First-principles data

According to r2SCAN, monoclinic La2Ru2CP2 [C2/m] has an average volume of lanthanum atoms by Bader partitioning of 21.1 Å^3, an average volume of ruthenium atoms by Bader partitioning of 16.9 Å^3, an average volume of carbon atoms by Bader partitioning of 12.4 Å^3 and an average volume of phosphorus atoms by Bader partitioning of 20.3 Å^3.

At the r2SCAN level, monoclinic Mg2Ir2Si (magnesium iridium silicide) [C2/c] shows an average volume of magnesium atoms by Bader partitioning of 6.2 Å^3, an average volume of iridium atoms by Bader partitioning of 31.2 Å^3 and an average volume of silicon atoms by Bader partitioning of 11.0 Å^3.

At the r2SCAN level, orthorhombic BaPd2Si2 (barium palladium silicide) [Cmcm] shows an average volume of barium atoms by Bader partitioning of 28.5 Å^3, an average volume of palladium atoms by Bader partitioning of 21.5 Å^3 and an average volume of silicon atoms by Bader partitioning of 20.8 Å^3.

According to r²SCAN+rVV10, CsSmZnTe3 [Cmcm] has an average volume of cesium atoms by Bader partitioning of 39.2 Å^3, an average volume of samarium atoms by Bader partitioning of 19.6 Å^3, an average volume of zinc atoms by Bader partitioning of 16.7 Å^3 and an average volume of tellurium atoms by Bader partitioning of 47.6 Å^3.

At the r²SCAN+rVV10 level, triclinic C18H14N4O6Zn [P-1] shows an average volume of zinc atoms by Bader partitioning of 9.2 Å^3, an average volume of carbon atoms by Bader partitioning of 9.4 Å^3, an average volume of oxygen atoms by Bader partitioning of 16.6 Å^3, an average volume of nitrogen atoms by Bader partitioning of 12.4 Å^3 and an average volume of hydrogen atoms by Bader partitioning of 4.6 Å^3.

According to r2SCAN, monoclinic intermetallic ScZrCo [Cm] has an average volume of scandium atoms by Bader partitioning of 13.2 Å^3, an average volume of zirconium atoms by Bader partitioning of 21.1 Å^3 and an average volume of cobalt atoms by Bader partitioning of 22.6 Å^3.

At the r2SCAN level, tetragonal intermetallic Zr5Co2Rh [I4/mcm] shows an average volume of zirconium atoms by Bader partitioning of 16.1 Å^3, an average volume of cobalt atoms by Bader partitioning of 19.2 Å^3 and an average volume of rhodium atoms by Bader partitioning of 28.1 Å^3.

At the r2SCAN level, orthorhombic Sc3ZrN4 (scandium zirconium nitride) [Cmmm] shows an average volume of scandium atoms by Bader partitioning of 8.8 Å^3, an average volume of zirconium atoms by Bader partitioning of 10.9 Å^3 and an average volume of nitrogen atoms by Bader partitioning of 13.7 Å^3.

According to r2SCAN, rhombohedral Na2Mg3Cl8 (sodium magnesium chloride) [R-3m] has an average volume of sodium atoms by Bader partitioning of 9.7 Å^3, an average volume of magnesium atoms by Bader partitioning of 5.5 Å^3 and an average volume of chlorine atoms by Bader partitioning of 32.3 Å^3.

According to r²SCAN+rVV10, monoclinic ordered Y2Se2.5S0.5 [C2/m] has an average volume of yttrium atoms by Bader partitioning of 15.2 Å^3, an average volume of selenium atoms by Bader partitioning of 37.4 Å^3 and an average volume of sulfur atoms by Bader partitioning of 29.7 Å^3.

At the r2SCAN level, Y5In2Bi [I4/mcm] shows an average volume of yttrium atoms by Bader partitioning of 21.0 Å^3, an average volume of indium atoms by Bader partitioning of 39.3 Å^3 and an average volume of bismuth atoms by Bader partitioning of 46.9 Å^3.

At the r2SCAN level, rhombohedral Rb2Li2PuO6 (rubidium lithium plutonium oxide) [R-3m] shows an average volume of rubidium atoms by Bader partitioning of 24.8 Å^3, an average volume of lithium atoms by Bader partitioning of 3.5 Å^3, an average volume of plutonium atoms by Bader partitioning of 12.3 Å^3 and an average volume of oxygen atoms by Bader partitioning of 17.4 Å^3.

At the r2SCAN level, orthorhombic intermetallic ZrMoAl [Amm2] shows an average volume of zirconium atoms by Bader partitioning of 15.9 Å^3, an average volume of molybdenum atoms by Bader partitioning of 23.1 Å^3 and an average volume of aluminum atoms by Bader partitioning of 14.7 Å^3.

According to r2SCAN, cubic Zr4Fe7Si6 (zirconium iron silicide) [Im-3m] has an average volume of zirconium atoms by Bader partitioning of 13.1 Å^3, an average volume of iron atoms by Bader partitioning of 12.9 Å^3 and an average volume of silicon atoms by Bader partitioning of 16.4 Å^3.

At the r²SCAN+rVV10 level, C13H11CdCl2NO5 [P21] shows an average volume of nitrogen atoms by Bader partitioning of 13.5 Å^3, an average volume of hydrogen atoms by Bader partitioning of 4.4 Å^3, an average volume of cadmium atoms by Bader partitioning of 15.0 Å^3, an average volume of carbon atoms by Bader partitioning of 9.5 Å^3, an average volume of oxygen atoms by Bader partitioning of 17.3 Å^3 and an average volume of chlorine atoms by Bader partitioning of 30.9 Å^3.

According to r2SCAN, tetragonal intermetallic SrRh2Sn2 [I4/mmm] has an average volume of strontium atoms by Bader partitioning of 19.5 Å^3, an average volume of rhodium atoms by Bader partitioning of 22.5 Å^3 and an average volume of tin atoms by Bader partitioning of 24.5 Å^3.